First-principles data

V4Mn5Fe in P4/mmm
functional: r2SCAN + SOC
MAE per unit volume: -0.25 MJ/m³
magnetocrystalline energy: -0.021 meV per magnetic atom

F₆MnZn in P3̄1c, #163
functional: r2SCAN + SOC
MAE per unit volume: -0.047 MJ/m³
magnetocrystalline energy: -0.027 meV per magnetic atom

CrFeZr in C2/m, #12
functional: r2SCAN + SOC
MAE per unit volume: 0.33 MJ/m³
magnetocrystalline energy: 0.048 meV per magnetic atom
μ₀H_a: 1.9 T
κ (magnetic hardness): 1.44
upper bound on (BH)_max: 40 kJ/m³

Co₆MoNi₃Ti₂ in R3m, #160
functional: r2SCAN + SOC
MAE per unit volume: -0.13 MJ/m³
magnetocrystalline energy: -0.019 meV per magnetic atom

MnO₃Rb₂ in Cmcm, #63
functional: r2SCAN + SOC
MAE per unit volume: 0.14 MJ/m³
magnetocrystalline energy: 0.089 meV per magnetic atom

CoRh₆Zn in C2/m, #12
functional: r2SCAN + SOC
MAE per unit volume: 0.17 MJ/m³
magnetocrystalline energy: 0.11 meV per magnetic atom

FeZn5 in Cm
functional: r2SCAN + SOC
MAE per unit volume: 0.19 MJ/m³
magnetocrystalline energy: 0.096 meV per magnetic atom
μ₀H_a: 1.4 T
κ (magnetic hardness): 1.47
upper bound on (BH)_max: 22 kJ/m³

Hf3Co7Ni2 in R-3m
functional: r2SCAN + SOC
MAE per unit volume: 0.11 MJ/m³
magnetocrystalline energy: 0.015 meV per magnetic atom
μ₀H_a: 0.41 T
κ (magnetic hardness): 0.56
upper bound on (BH)_max: 85 kJ/m³

MgMnPd₂ in I4/mmm, #139
functional: r2SCAN + SOC
MAE per unit volume: -0.36 MJ/m³
magnetocrystalline energy: -0.14 meV per magnetic atom

Fe₅GaPt₆ in Immm, #71
functional: r2SCAN + SOC
MAE per unit volume: 0.33 MJ/m³
magnetocrystalline energy: 0.070 meV per magnetic atom
μ₀H_a: 0.66 T
κ (magnetic hardness): 0.51
upper bound on (BH)_max: 314 kJ/m³

TiNbVMo in F-43m
functional: r2SCAN + SOC
MAE per unit volume: 0.063 MJ/m³
magnetocrystalline energy: 0.026 meV per magnetic atom

Mn₃Ni₁₂Sn in P4/mmm, #123
functional: r2SCAN + SOC
MAE per unit volume: 0.092 MJ/m³
magnetocrystalline energy: 0.0076 meV per magnetic atom
μ₀H_a: 0.21 T
κ (magnetic hardness): 0.31
upper bound on (BH)_max: 149 kJ/m³

VSb2F8 in C2/c
functional: r2SCAN + SOC
MAE per unit volume: 0.011 MJ/m³
magnetocrystalline energy: 0.013 meV per magnetic atom

Fe₅Mn₅Si₆ in Amm2, #38
functional: r2SCAN + SOC
MAE per unit volume: 0.078 MJ/m³
magnetocrystalline energy: 0.0094 meV per magnetic atom
μ₀H_a: 0.13 T
upper bound on (BH)_max: 142 kJ/m³

CrF₅Mn in C2/c, #15
functional: r2SCAN + SOC
MAE per unit volume: 0.016 MJ/m³
magnetocrystalline energy: 0.0044 meV per magnetic atom

AlFe₂Zr in Fm3̄m, #225
functional: r2SCAN + SOC
MAE per unit volume: -1.16 MJ/m³
magnetocrystalline energy: -0.21 meV per magnetic atom